Simulation summary

| compound | symmetry | theory | result |
|---|---|---|---|
| V4Mo2O13 | C2/m | DFT-r2SCAN | mean atomic volume 12.1 Å3/atom |
| Co₃VSe₄ | P4̄3m | DFT-r2SCAN | ΔE_f -0.39 eV atom⁻¹ |